First-principles data

Measurements on GaN (P63mc) find a band gap of 3.42 eV (wurtzite, 300 K).
Q: What does hybrid DFT (HSE06) give for alpha-GaN?
A: The calculated lowest direct bandgap is 3.20 eV.